Simulation summary

BaSrMgAs2 (Cm, No. 8)
functional: DFT-r2SCAN
mean distance from Ba to its 7 nearest neighbours: 3.403 Å
mean distance from Sr to its 7 nearest neighbours: 3.325 Å

Ba3SrH6Br2 (Cm, No. 8)
functional: DFT-r2SCAN
mean distance from Ba to its 7 nearest neighbours: 2.743 Å
mean distance from Sr to its 7 nearest neighbours: 2.665 Å